Computed values

With hybrid DFT (HSE06), we obtain for triclinic CoFe3V2(PO4)6 in P1, triclinic a theoretical electronic band gap of 2.70 eV. Calculations on orthorhombic CaEu4F10 (calcium europium fluoride) in Immm, orthorhombic with hybrid DFT (HSE06) yield a theoretical electronic band gap of 2.52 eV. With hybrid DFT (HSE06), we obtain for triclinic BaAl2(CO3)2(OH)4·3H2O in P-1, triclinic a theoretical electronic band gap of 7.39 eV. With hybrid DFT (HSE06), we obtain for tetragonal Co3FeN4 (cobalt iron nitride) in I-42m, tetragonal a theoretical electronic band gap of 0.00 eV. With r²SCAN+rVV10, we obtain for triclinic C26H36CoN2O14 in P-1, triclinic a theoretical electronic band gap of 1.97 eV. With hybrid DFT (HSE06), we obtain for Tl2Ag2NpS4 in C2/m a theoretical electronic band gap of 1.68 eV. Calculations on rhombohedral LiPbSeI in R3m, rhombohedral with r²SCAN+rVV10 yield a theoretical electronic band gap of 1.87 eV. With hybrid DFT (HSE06), we obtain for triclinic LiNiCl4 (lithium nickel chloride) in P-1, triclinic a theoretical electronic band gap of 1.47 eV.